DFT results

Compound, Symmetry, Case, Theory, Result
rhombohedral Pd3Au2In2, #166, -, r2SCAN+rVV10, "near-Fermi-level density of states (DOS, window half-width ≈ 0.4 eV) 0.326 states/eV per atom"
monoclinic LaNb2Fe9, #12, "point defect Hf_Nb, on 1 of 6 sublattice sites", DFT-PBEsol, ΔE_sub -0.61 eV
tausonite (strontium titanium trioxide), -, "point defect Mn_Ti, on 1 of 8 sublattice sites", MGGAC, total magnetization of the cell 3.001 μB; maximum atom-resolved spin moment 2.745 μB
(001)-oriented orthorhombic plutonium monosilicide surface, #62, film thickness 5.6 Å, DFT-PBEsol, "near-Fermi-level density of states (DOS, window half-width ≈ 0.2 eV) 3.240 states/eV per atom; spin polarisation near the Fermi level 93.72 %"
Sc4Ge2Sb, I-42d, "Si substituting for Ge, 1 in 8", DFT-r2SCAN, "near-Fermi-level density of states (DOS, window half-width ≈ 0.4 eV) 0.730 states/eV per atom"
DyWB4, Pbam, -, DFT-PBEsol, "near-Fermi-level density of states (DOS, window half-width ≈ 0.4 eV) 0.862 states/eV per atom; spin polarisation near the Fermi level -80.27 %; maximum atom-resolved spin moment 4.815 μB"
tetragonal Ir4InSe8, #119, "point defect In_i×, 26-atom simulation cell", DFT-r2SCAN, "near-Fermi-level density of states (DOS, window half-width ≈ 0.4 eV) 0.146 states/eV per atom"
cubic ScNiSn, #216, -, DFT-HSE06, calculated electronic band gap 0.00 eV